At the r²SCAN+SOC level, the Se$_{\mathrm{Te}}$ defect in Sn$_4$Sb$_3$Te (Cmmm) (1 of 4 replaced) shows a density of states N(E) averaged over approximately E$_F$ ± 0.4 eV of 0.453 states/eV per atom.
At the HSE06 level, a neutral Pb-on-Bi antisite in PbBi2Po4 (R-3m) (28-atom cell, from the pure elements) (remark: doubtful: it includes the strain energy of another functional's geometry) shows an energy of formation of 0.2 eV.
According to PBEsol, the neutral P$_{\mathrm{As}}$ defect (site 4 of 4) in Ga$_6$InP$_3$As$_4$ (P1) (vs. pure elements, 28 atoms/cell) has an energy of formation of -0.2 eV.
At the BEEF-vdW level, a (100)-oriented surface of AlCu$_5$Pt$_4$ (P$\bar{1}$) (8.4 Å thin film) shows a workfunction of 5.1 eV.
At the BLYP level, a (110)-oriented surface of ZnSc$_2$Mg (Fm$\bar{3}$m) (9.7 Å thin film) shows a workfunction of 2.7 eV.
According to evGW@r²SCAN, Sn$_2$Si$_5$Ge$_7$ (P1) has a calculated largest energy gap near the Fermi level of 0.878 eV and a calculated energy separation between the highest filled and lowest empty states of 0.878 eV.
According to r2SCAN, Sb substituting for Bi in a sheet of MgZnBi (1 in 8) has a lattice parameter a of 4.741 angstrom, a thickness d from the bottommost to the topmost atom of 4.673 angstrom, a ⟨d⟩ from the doped site to its 7 NNs of 2.967 angstrom and a per-atom area change ΔA/A$_0$ of -0.089 %.
According to SCAN+rVV10, Be2BO3F (R-3c) has a calculated largest energy gap near the Fermi level of 6.656 eV and a calculated energy separation between the highest filled and lowest empty states of 6.656 eV.